Calculated properties

Within HSE06 ΔSCF on r2SCAN+rVV10 geometries, a Zr atom (in C7H12NZr; bonded to H, N and 5 C, and to 2 O of the surface) of the adsorbed product of the step O-Zr(C5H5)(NMe2)2* → O-ZrH(C5H5)(NMe2)* + MeN=CH2 (earlier: ZrCp(NMe2)3 binds at O-H and loses NMe2 as HNMe2) on hydroxylated (-111) face of monoclinic-phase ZrO₂ bearing 4.5 bridging OH groups per square nanometer (surface coverage 0.75 nm⁻²) (remark: not checked against measurements; the product may have lower forms; less sure for a transition metal in a compound) is found to have a core-level Zr 3d5/2 binding-energy shift (relative to Zr bonded to 3 N and 5 C in gaseous ZrCp(NMe2)3) of -0.05 eV.
A Zr atom (in C8H26N4Zr; bonded to 4 N, and to 2 O of the surface) of reacted Zr(NMe2)4 (turned into C8H26N4Zr (with H2 from the slab, on O)) on anatase TiO₂(001) hydroxylated to 4.7 terminal OH groups/nm² (surface coverage 0.78 nm⁻²) was studied in HSE06 ΔSCF on r2SCAN+rVV10 geometries (remark: not checked against measurements; the real surface's full reconstruction is left out; other products may be lower; less sure for a transition metal in a compound), where its core-level Zr 3d5/2 binding-energy shift (relative to Zr bonded to 4 N in gaseous Zr(NMe2)4) equals 1.41 eV.
A Zr atom (in C6H18N3Zr; bonded to 3 N, and to N of the surface) of the adsorbed product of the step Zr(NMe2)4 → Zr(NMe2)3* + NMe2* on TiN(100) (clean surface) (surface coverage 0.86 nm⁻²) was studied in RPBE ΔSCF on r2SCAN+rVV10 geometries (remark: not checked against measurements; the program warned about the relaxation's electronic state; the product may have lower forms; less sure for a transition metal in a compound), where its core-level Zr 3d5/2 binding-energy shift (relative to Zr bonded to 4 N in gaseous Zr(NMe2)4, after adding the adsorbate-free surface's work function) equals -2.45 eV.